DFT results

r2SCAN+rVV10 predicts that PtPdSi₂ (Pmn2₁) has an electronic DOS in a window of about ±0.2 eV centered on the Fermi energy of 0.212 states/eV per atom.